Computed values

| crystal | case | functional | remark | result |
|---|---|---|---|---|
| Zn/Ti co-doped rocksalt AlN with 12.5% Zn and 12.5% Ti on the cation sites | zero pressure, one Al36Zn6Ti6N48 SQS | HSE06 on r2SCAN+rVV10 geometries | this method missed its lab check | calculated E_gap (counting any defect levels) 2.0 eV |
| Sr:ZrO2 in the antipolar Pbca phase, 3.12 cation% Sr, with compensating V_O on 1.56% of O sites | in-plane lattice fixed to the polar phase's (111) plane at -3% biaxial strain, most stable orientation of this phase, one Zr31SrO63 special quasirandom structure | LDA | not checked against measurements | calculated E_gap (counting any defect levels) 3.8 eV |
| Zn/Si co-doped rocksalt Al0.75Sc0.25N with 8.33% Zn and 8.33% Si on the cation sites | zero pressure, one Al28Sc12Si4Zn4N48 SQS | PBEsol | the same calculation in HSE06 missed its lab check | calculated E_gap (counting any defect levels) 0.9 eV |
| gallium-doped Al0.75Sc0.25N, rocksalt phase, doping level 8.33% of cation sites | zero pressure, one Al32Sc12Ga4N48 SQS | LDA | the same calculation in HSE06 missed its lab check | calculated E_gap (counting any defect levels) 1.7 eV |
| polar orthorhombic (Pca21) Hf0.5Zr0.5O2 with Al on 6.25% of the cation sites and compensating vacancies on 1.56% of the O sites | (111) film at 0% biaxial strain, one quasi-random Hf15Zr15Al2O63 cell, lowest unconstrained path found for polarization reversal in 32 formula units | HSE06 on r2SCAN+rVV10 geometries | the saddle is unconfirmed | calculated E_gap (at the transition state) 5.3 eV |
| rock salt Al0.67Sc0.33N with Si on 12.5% of the cation sites and compensating vacancies on 4.17% of the cation sites | stress-free, one quasi-random Al24Sc16Si6N48 cell | HSE06 on r2SCAN+rVV10 geometries | this method missed its lab check | calculated E_gap (counting any defect levels) 2.5 eV |
| monoclinic (P21/c) HfO2 with Y on 12.5% and Ce on 6.25% of cation sites and compensating vacancies on 3.12% of O sites | zero pressure, one Hf26Y4Ce2O62 SQS | HSE06 | not checked against measurements | calculated E_gap (counting any defect levels) 3.9 eV |
| rhombohedrally stacked 8-layer MoS2 with the layer sequence AbA BcB CaC AbA BcB CaC AbA BcB | stacking sequence read from the bottom up, capital letters denote anions | optB86b-vdW | not checked against measurements | calculated E_gap 0.8 eV |
| polar orthorhombic (Pca21) ZrO2 with Fe on 6.25% of the cation sites and compensating vacancies on 1.56% of the O sites | 0 GPa, one Zr30Fe2O63 quasirandom supercell, spatially uniform +P to −P switching, cross-plane oxygen motion through Pbcm | HSE06 on r2SCAN+rVV10 geometries | - | calculated E_gap (at the transition state) 3.8 eV |
| polar orthorhombic (Pca21) HfO2 with Dy on 12.5% of the cation sites and compensating vacancies on 3.12% of the O sites | stress-free, one quasi-random Hf28Dy4O62 cell | PBEsol | not checked against measurements; 4f levels left out | calculated E_gap (counting any defect levels) 3.8 eV |
| polar orthorhombic (Pca21) Hf0.5Zr0.5O2 with Y on 6.25% of the cation sites and compensating vacancies on 1.56% of the O sites | (111) film at +2% biaxial strain, one quasi-random Hf15Zr15Y2O63 cell | r²SCAN | not checked against measurements | calculated E_gap (counting any defect levels) 3.9 eV |
| tetragonal P42/nmc HfO2 with La and Nb substituting 12.5% and 12.5% of the cations, respectively | zero pressure, one Hf24La4Nb4O64 SQS | HSE06 | not checked against measurements; the tetragonal cell is distorted, and is tetragonal only on average | calculated E_gap (counting any defect levels) 4.7 eV |
| rutile TiO2 with 1 Sn for Ti in 8 formula units | (101) film clamped to the lattice of IrO2, space group P-1 | HSE06 on r2SCAN+rVV10 geometries | not checked against measurements; for one orientation of the dopants | calculated E_gap 3.6 eV |
| wurtzite Al0.67Sc0.33N containing 12.5 at.% gadolinium relative to total cations | zero pressure, one Al26Sc16Gd6N48 SQS | HSE06 | this method missed its lab check; 4f levels left out | calculated E_gap (counting any defect levels) 4.2 eV |
| a (100) superlattice of rutile TiO2 and HfO2 | 1 and 3 cation planes in turn, stress-free, space group P2 | HSE06 on r2SCAN+rVV10 geometries | not checked against measurements | calculated E_gap 4.6 eV |
| polar orthorhombic (Pca21) Hf0.5Zr0.5O2 with Ge on 6.25% of the cation sites | stress-free, one quasi-random Hf15Zr15Ge2O64 cell | HSE06 | not checked against measurements | calculated E_gap (counting any defect levels) 5.6 eV |